According to r2SCAN+rVV10, an As atom (bonded to 3 H, and to Hf of the surface) of intact adsorbed AsH3 on surface-hydroxylated m-HfO2(-111) (2.3 OH_t and 2.3 OH_br per nm²) (coverage 0.76 per nm²) has a shortest bond length As-H of 1.50 Å, a longest bond length As-H of 1.52 Å, a bond length As-Hf (to the surface) of 2.99 Å and a height above the adsorbate-free surface's top heavy atom of 1.1 Å.